{"compound": "wurtzite-type Zn₀.₆₇Mg₀.₃₃O with strontium substituted on 16.7% of the cation sites", "system": "fully relaxed Zn₂₄Mg₁₆Sr₈O₄₈ supercell, one special quasi-random structure", "method": "r²SCAN+rVV10", "remark": "not checked against measurements", "thickness-extensional coupling factor squared, k_t² [%]": 14.1}
{"compound": "wurtzite GaN co-doped with Ca (4.17% of cation sites) and Sn (4.17% of cation sites)", "system": "fully relaxed Ga₄₄Ca₂Sn₂N₄₈ supercell, one special quasi-random structure", "method": "DFT-r2SCAN", "remark": "not checked against measurements", "thickness-extensional coupling factor squared, k_t² [%]": 1.9}
{"compound": "wurtzite-type ZnO with cadmium substituted on 8.33% of the cation sites", "system": "(0001) film, equibiaxial strain 0%, one SQS realization, cell contents Zn₄₄Cd₄O₄₈", "method": "DFT (LDA)", "remark": "not checked against measurements", "thickness-extensional coupling factor squared, k_t² [%]": 8.0}